## W single atom + V_S(top) in free-standing 1T-TiS2 monolayer
HSE06+rVV10 on r2SCAN+rVV10 geometries results
remark: not checked against measurements; a lower path may be missing; assumes that the spin changes freely; at its deepest site the atom has taken the place of one Ti, which it pushed off
permeation barrier across the sheet, referenced to the lowest-energy site: 2.12 eV

## single Zr atom on suspended single-layer InSe with one V_Se in the top face
HSE06+rVV10 on r2SCAN+rVV10 geometries results
remark: not checked against measurements; leaving the opening costs more
permeation barrier across the sheet, referenced to the lowest-energy site: 1.78 eV

## one V atom on free-standing monolayer 1H-MoSe2 with one Mo vacancy
r2SCAN+rVV10 results
remark: not checked against measurements; leaving the opening costs more
permeation barrier across the sheet, referenced to the lowest-energy site: 5.76 eV

## one Ta atom on free-standing pristine monolayer 1H-MoS2, at 2% biaxial tension
r2SCAN+rVV10 results
remark: not checked against measurements; a lower state that displaces an atom of the sheet isn't counted
permeation barrier across the sheet, referenced to the lowest-energy site: 1.70 eV